Computed values

Crystal & Symmetry & Method & Calculated energy band gap [eV] \\
\hline
LuAu$_4$ & I4/m, No. 87 & BLYP & 0.00 \\
La$_8$As$_5$S$_3$ & R$\bar{3}$m, No. 166 & DFT-LDA & 0.00 \\
TaNbSe$_8$ICl & P1, No. 1 & rev-vdW-DF2 & 0.15 \\
Cs$_2$RbTcO$_4$ & I$\bar{4}$2m, No. 121 & TPSSh & 1.84 \\